Calculated properties

Crystal & System & Method & Remark & Result \\
\hline
4-layer GaSe with AbbA BccB CbbC BccB stacking & sites lettered from the bottom, anions in capitals & HSE06 on r2SCAN+rVV10 geometries & not checked against measurements & valence band maximum relative to the vacuum above (at 0.08 of the way from Γ to M) -5.740 eV; share of the valence band maximum on layer 1 from the bottom 14 %; share of the valence band maximum on layer 2 from the bottom 36 %; share of the valence band maximum on layer 3 from the bottom 36 %; share of the valence band maximum on layer 4 from the bottom 14 %; conduction band minimum relative to the vacuum above (at Γ) -3.607 eV \\
monolayer ZrSSe on monolayer ZrS$_{2}$, S-Zr-Se from the bottom, in AbC AbC stacking & sites lettered from the bottom, anions in capitals, strained to a common lattice & optB86b-vdW & not checked against measurements & valence band maximum relative to the vacuum above -5.906 eV; conduction band minimum relative to the vacuum above -5.457 eV \\
bilayer of MoSiGeN4 (N-Si-N-Mo-N-Ge-N from the bottom) in AbBcBbA BcCaCcB stacking & sites lettered from the bottom, anions in capitals & r2SCAN+rVV10 & not checked against measurements & valence band maximum relative to the vacuum above (at Γ) -5.809 eV; share of the valence band maximum on layer 1 from the bottom 2 %; share of the valence band maximum on layer 2 from the bottom 98 %; conduction band minimum relative to the vacuum above (at K) -4.759 eV; share of the conduction band minimum on layer 1 from the bottom 100 %; share of the conduction band minimum on layer 2 from the bottom 0.00 % \\
CdCl$_{2}$ on GaSe (antiparallel heterobilayer, AbbA CbA stacking) & sites lettered from the bottom, anions in capitals, strained to a common lattice & r2SCAN+rVV10 & not checked against measurements & valence band maximum relative to the vacuum above (at 0.21 of the way from Γ to K) -5.951 eV; share of the valence band maximum on layer 1 from the bottom 97 %; share of the valence band maximum on layer 2 from the bottom 3 %; conduction band minimum relative to the vacuum above (at Γ) -3.756 eV; share of the conduction band minimum on layer 1 from the bottom 53 %; share of the conduction band minimum on layer 2 from the bottom 47 % \\
bilayer of ZrSSe (S-Zr-Se from the bottom) on SnS$_{2}$ in AbC AcB stacking & sites lettered from the bottom, anions in capitals, strained to a common lattice & optB86b-vdW & not checked against measurements & valence band maximum relative to the vacuum above -5.920 eV; conduction band minimum relative to the vacuum above -5.504 eV \\
bilayer of GaSe-type GaInS2 (S-Ga-In-S from the bottom) on SnSe2 in AbC AbbA stacking & sites lettered from the bottom, anions in capitals, strained to a common lattice & HSE06 on r2SCAN+rVV10 geometries & not checked against measurements & valence band maximum relative to the vacuum above (at 0.22 of the way from Γ to M) -6.745 eV; share of the valence band maximum on layer 1 from the bottom 100 %; share of the valence band maximum on layer 2 from the bottom 0.00 %; conduction band minimum relative to the vacuum above (at M) -5.334 eV; share of the conduction band minimum on layer 1 from the bottom 97 %; share of the conduction band minimum on layer 2 from the bottom 3 % \\
bilayer of MoSiGeN4 (N-Ge-N-Mo-N-Si-N from the bottom) on WSi2N4 in AbBcBbA CbBaBbC stacking & sites lettered from the bottom, anions in capitals, strained to a common lattice & rev-vdW-DF2 & not checked against measurements & valence band maximum relative to the vacuum above -4.730 eV; conduction band minimum relative to the vacuum above -3.953 eV \\
an antiparallel bilayer of CaI2 in AbC AcB stacking & sites lettered from the bottom, anions in capitals & LDA & not checked against measurements & valence band maximum relative to the vacuum above -6.694 eV; conduction band minimum relative to the vacuum above -3.281 eV \\